Compound; Symmetry; Theory; Result; experiment
Ti2Fe2CoIrAl2; P-4m2; r2SCAN; "stiffness matrix element C11 414 GPa; stiffness matrix element C12 113 GPa; stiffness matrix element C13 124 GPa; stiffness matrix element C33 411 GPa; stiffness matrix element C44 150 GPa; stiffness matrix element C66 142 GPa"; -
YF3; #63; r²SCAN shifted to the HSE06 gap; "a-axis refractive index at 589 nm 1.60; nb(589 nm) 1.55; refractive index nc at 589 nm 1.58"; YF3 (Pnma): refractive index 1.46 (at 2500 nm)